{"formula": "SnBi3Sb6", "sg": "R3m", "xc": "phonons alone in PBEsol, at 300 K", "electron mean free path λ (300 K) [nm]": 8.9}
{"formula": "CoNiSi4", "sg": "P4/mmm", "xc": "phonons alone in r2SCAN, at 300 K", "electron mean free path λ (300 K) [nm]": 23.7, "resistivity due to phonon scattering at 300 K, calculated with the r2SCAN functional and any correction for spin-orbit interaction [μΩ-cm]": 6.35}
{"formula": "ScZr3Ru4", "sg": "Im-3m, cubic", "xc": "phonons alone in PBEsol, at 300 K", "electron mean free path λ (300 K) [nm]": 35.4}
{"formula": "HfTaC2", "sg": "R-3m", "xc": "phonons alone in PBEsol, at 300 K", "electron mean free path λ (300 K) [nm]": 7.3}